First-principles data

## AgLaF4 in P4/mmm
DFT (r2SCAN) results
magnetization M: 0.00 μB per atom

## NiCaAs in P6_3/mmc
DFT (r2SCAN) results
magnetization M: 0.07 μB per atom

## VLaNaO4 in I4mm
r²SCAN+U results
maximum atomic magnetic moment μ_max: 0.70 μB
μ0M: 0.00 T
energy gain of the FM state over the most stable alternative spin configuration: -67 meV per magnetic atom

## SrSO4 in Cmcm
DFT (r2SCAN) results
magnetization M: 0.00 μB per atom

## GdCl3 in P6_3/mmc
DFT (r2SCAN) results
magnetization M: 1.75 μB per atom
experimental value: GdCl3 (P63/m): saturation moment per atom 1.75 μB

## Rb3CuC4 in I-4m2
DFT (r2SCAN) results
calculated bandgap: 2.65 eV

## SnNaTeI in P4/mmm
r²SCAN+rVV10 results
formation energy: -0.86 eV per atom

## PuBiTe in I4/mmm
r²SCAN+rVV10 results
density: 10.55 g cm⁻³
formation energy ΔEcp relative to the most competing phases: 23 meV/atom
E_coh: 3.95 eV per atom
total density of states (TDOS) at EF: 0.19 per eV per atom